First-principles data

## α-cristobalite SiO2(101) with 4.9 Cl per nm², etch step (*O)3SiCl + HF(g) → (*O)3SiF + HCl(g) (HF replacing Cl), 1.63 nm² cell
RPBE//r2SCAN+rVV10 results
remark: not checked against measurements
E<sub>ads</sub> = E(surface + reactant) − E(surface) − E(reactant): 0.06 eV
reaction energy from separated reactants to separated products: -0.58 eV
reaction energy from separated reactants to adsorbed products: -0.45 eV
E<sub>des</sub> of the gaseous product: -0.13 eV

## unpassivated, adsorbate-free Si(001) surface, 2×1, reaction Si2H6(g) → SiH3* + SiH3* (dissociative adsorption; the two halves go to the two atoms of one dimer) at whichever two nearby dimer atoms give the lowest path (bare Si and bare Si), in-plane supercell area 2.36 nm²
r2SCAN+rVV10 results
remark: not checked against measurements
adsorption energy before reaction, E(adsorbed) − E(separated): -0.63 eV
energy of the product relative to the separated reactants: -2.56 eV